Within rev-vdW-DF2, NH2 on an otherwise clean W(110) surface (coverage 0.88 per nm², intact) (remark: the same calculation in r2SCAN+rVV10 missed its lab check; at best metastable, as a reacted form is lower in r2SCAN+rVV10) is found to have an adsorption energy E_ads (negative = exothermic) of -3.95 eV.

Within r2SCAN+rVV10//rev-vdW-DF2, Ru(EtCp)2 adsorbed on Al-terminated RuAl(100) (remark: the same calculation in rev-vdW-DF2 missed its lab check) is found to have an E_ads (negative if bound) of -0.79 eV and a ΔE_f (vs. Ru(s), CH4(g), H2(g)) of 15.06 eV.

Within RPA@PBEsol//r2SCAN+rVV10, pyridine adsorbed on Si(100)-(2×1), with one Cl on each dimer atom (coverage 0.85 per nm², intact) (remark: not checked against measurements) is found to have an adsorption energy E_ads (negative = exothermic) of -0.25 eV.

trisilylamine adsorbed on bare C54-TiSi2(001) (coverage 0.64 per nm², intact) was studied in rev-vdW-DF2 (remark: not checked against measurements; the thin slab distorts; the surface is metastable, as it has a lower form; at best metastable, as a reacted form is lower in r2SCAN+rVV10; a bond of the surface opens), where its adsorption energy E_ads (negative = exothermic) equals -1.64 eV.